According to LAK, Pt4Te in P-421c (on the lattice of Pt4Se) (remark: doubtful: the average over energy may be far from the value at the Fermi level itself, and can even change the other way) has a DOS near E_F (about ±0.2 eV) of 0.367 states/eV per atom.
At the DFT-PBEsol level, NaCuZrO₃ in Cmcm shows a m_e* of 0.99 m0.
According to DFT (LDA), InGaO₃ in Cmc2₁ (biaxially strained by +2% in the (010) plane) has a calculated smallest valence-to-conduction band gap at the same k-point of 1.453 eV. In the lab, unstrained InGaO3 (β-Ga2O3 type, C2/m) shows a band gap of 3.3 eV (approximate).
At the SevenNet-l3i5 (machine-learned potential) level, KGaSiS₄ in I4̄ (I4̄-ordered, unlike-pair fraction 33%) shows an enthalpy of formation of -0.83 eV/atom.
According to r2SCAN+D3(BJ), elemental phosphorus (P) in R3̄m (starting from the C2/m structure) has a DOS near E_F (about ±0.2 eV) of 0.124 states/eV per atom and a relative energy vs. the R3̄m polymorph of 0.00 meV per atom.
At the r2SCAN+rVV10 level, VPtTe4 in P2/m shows a DOS near E_F (about ±0.2 eV) of 0.438 states/eV per atom, a spin polarization near the Fermi level of 22.97 % and a highest spin magnetic moment among all atomic sites of 1.868 μB.
At the DFT-PBEsol level, In₂Al₂NAs₃ in P3m1 shows an average volume per atom of 22.0 Å3/atom.
At the AM05 level, ordered Hf₀.₂Zr₀.₈N in I4/mmm (biaxially strained by +1.2% in the (001) plane) shows a DOS near E_F (about ±0.2 eV) of 0.339 states/eV per atom.
According to DFT-r2SCAN, Sr₂La₂ZnW₂O₁₂ in R3̄ (remark: doubtful) has a m_e* of 2.21 m0.
At the DSH level, C₄Br₄S₃ in P1̄ ((010)-plane biaxial strain: +1.5%, cell clamped out of plane) shows a calculated smallest valence-to-conduction band gap at the same k-point of 4.212 eV.
According to WC, Pd2AuTl in P42/mmc has a DOS near E_F (about ±0.4 eV) of 0.380 states/eV per atom.
At the DFT-PBEsol level, K2Cd2STeSe in Cm (remark: doubtful) shows a directional harmonic mean hole mass ⟨1/m_h*⟩⁻¹ of 0.472 m0.
According to DFT-PBEsol, Hf2ZrNi4Si4 in Immm has a DOS near E_F (about ±0.4 eV) of 0.376 states/eV per atom, a modulus of rigidity (Hill average) of 120.2 GPa, an E_VRH of 297.4 GPa, a ν_H of 0.237, a longitudinal acoustic velocity (polycrystalline average) of 6.325 km/s and an aggregate shear-wave velocity V_S of 3.713 km/s.
According to DFT-HSE06, Cd₃BeS₂Te₂ in Pm has an average volume per atom of 26.9 Å3/atom.
According to DFT-PBEsol, CaAg6Si2 in P4/mmm has a bulk modulus of 100 GPa.
At the DFT-PBEsol level, ordered Ge₀.₆Sn₀.₄S₀.₆Te₀.₄ in Cm shows a ⟨d⟩ from the Ge site to its 6 NNs of 2.832 Å.